SevenNet-0 (machine-learned potential) predicts that a neutral vacant Bi site in NaSc2BiO6 [R3] (40-atom supercell, referenced to the pure elements) has a ΔE_f of 8.4 eV.

r2SCAN+rVV10 predicts that Ti2Co3NiSi2Ge2 [C2] has an enthalpy of formation of -0.4 eV/atom.

HSE12s gives the (100) surface of Ba4BiI5 [Immm] (5.2 Å film) a theoretical VBM–CBM gap of 1.9 eV.

HSE06 gives Br substituting for O (next to 2 Si) in Bi2Si3O9 [P63/m] (1 in 18) a theoretical largest eigenvalue gap in the neighborhood of the Fermi level of 4.342 eV and a theoretical E_gap (HOMO-LUMO) of 0.000 eV.

r²SCAN predicts that the (100) facet of RuFeSi [Cmcm] (t_film = 5.7 Å) has a DOS near E_F (about ±0.2 eV) of 0.707 states/eV per atom, a spin polarization ratio near the Fermi energy of -9.44 % and a highest spin magnetic moment among all atomic sites of 2.923 μ_B.

PBEsol predicts that a La substitutional on Ba in Ba4SrAu2O8 [I4/mmm] (substituted fraction x = 1/12) has a theoretical largest eigenvalue gap in the neighborhood of the Fermi level of 1.174 eV and a theoretical E_gap (HOMO-LUMO) of 0.000 eV.

BEEF-vdW gives SrNi12B6 [R-3m] a DOS near E_F (about ±0.4 eV) of 0.522 states/eV per atom.

PBEsol+DMFT predicts that a Nb substitutional on Cr in L12 CrPt3 [Pm-3m] (substituted fraction x = 1/8) has a largest persistent d-electron local moment in the paramagnet of 3.740 μ_B and a max. d-shell μ_inst of 3.933 μ_B.

HSE06 predicts that Mg8LaSb6 [R-3] has a theoretical VBM–CBM gap of 0.0 eV.

PET-MAD-S 1.6+D3(BJ) (machine-learned potential) predicts that KNaMg2Bi2 [P4mm] has a B_0 of 25 GPa.

r²SCAN gives a Ba substitutional on Cs (site 2 of 3) in ordered Cs1.5K0.5S [P-4m2] (substituted fraction x = 1/12) (remark: doubtful) a total magnetic moment per cell of 0.078 μ_B and a highest spin magnetic moment among all atomic sites of 0.003 μ_B.

PBEsol+DMFT gives BaTiH4 [R-3m] a largest persistent d-electron local moment in the paramagnet of 0.689 μ_B, a max. d-shell μ_inst of 1.780 μ_B and a quasiparticle mass enhancement of 1.655.